[MACE-MPA-0 (machine-learned potential)] rhombohedral MgCdZn2Te4 [R3m], neutral Te vacancy defect (next to 3 Mg and 1 Zn), 32-atom cell, from the pure elements: ΔEf = 3.6 eV
[WC] tetragonal Zr2Ti2CrN5 [I4/mmm], neutral Zr vacancy defect, 50-atom cell, from the pure elements (remark: doubtful: it includes the strain energy of another functional's geometry): ΔEf = 4.4 eV
[r2SCAN] tetragonal Ti2ZnSb3 [P-4m2], neutral Zn antisite on the Sb site (5-fold site), 24-atom cell, from the pure elements: ΔEf = 1.6 eV
[PET-MAD-S 1.6 (machine-learned potential)] Sr2Pt4Al3Si [C222], neutral Pt vacancy (site 3 of 3), 30-atom cell, from the pure elements: ΔEf = 3.0 eV
[N12] Ba2GeNAs [P21/m], neutral H interstitial, 40-atom cell, from the pure elements (remark: doubtful: it includes the strain energy of another functional's geometry): ΔEf = 0.0 eV
[LDA] In5Ga2P5As2 [Cm], neutral As vacancy (next to 3 Ga and 1 In), 42-atom cell, from the pure elements (remark: doubtful: it includes the strain energy of another functional's geometry): ΔEf = 3.2 eV
[r²SCAN+SOC] trigonal Sr3TaGa2O9 [P-3m1], neutral Ga vacancy defect, 30-atom cell, from the pure elements: ΔEf = 10.9 eV
[r2SCAN] GaBPSb [P3m1], neutral Sb vacancy, 36-atom cell, from the pure elements: ΔEf = 4.0 eV
[r2SCAN] monoclinic InAl3N4 [Pm], neutral N vacancy defect (site 3 of 8), 32-atom cell, from the pure elements: ΔEf = 4.0 eV
[PBEsol] Ca2Rh3AgO8 [R3m], neutral O vacancy (next to 1 Ca, 3 O and 3 Rh), 56-atom cell, from the pure elements: ΔEf = 3.0 eV
[PBEsol] monoclinic Rb2Zn2OS2 [C2/m], neutral O vacancy defect, 28-atom cell, from the pure elements: ΔEf = 4.0 eV
[r2SCAN] HMnNiO3 [Cmc21], neutral Ni vacancy, 24-atom cell, from the pure elements: ΔEf = 2.5 eV
[PBEsol] tetragonal ScHfZn2 [P4/mmm], neutral Zn antisite on the Hf site, 32-atom cell, from the pure elements: ΔEf = 0.5 eV
[r2SCAN] TiNiSi [P-62m], neutral Ti vacancy, 27-atom cell, from the pure elements: ΔEf = 3.0 eV
[HSE06] hexagonal Zr6GaBi2 [P-62m], neutral Zr vacancy defect (12-fold site), 27-atom cell, from the pure elements (remark: doubtful: it includes the strain energy of another functional's geometry): ΔEf = 2.9 eV
[r²SCAN+rVV10] monoclinic RuOsTe4 [P2/m], neutral Ru vacancy defect, 24-atom cell, from the pure elements (remark: doubtful: it includes the strain energy of another functional's geometry): ΔEf = 2.2 eV